Calculated properties

| compound | case | theory | remark | log10 of the equilibrium fractional coverage by the intact molecule, ignoring reactions (250 °C) |
|---|---|---|---|---|
| a-SiO2 (4.1 OH/nm²) | Mo(CO)6 adsorbed on a full inhibitor layer of acetic acid (bound by AcOH + OH* → C2H3O2* + H2O; 3.4 per nm²), less one molecule per cell,, surface cell area 1.45 nm², p = 10 Pa | transition-state theory on HSE06-D3(BJ)//r2SCAN+rVV10 | not checked against measurements; one patch of a glass that a learned potential made; the slab has a lower form; with estimated vibrations | -7.1 |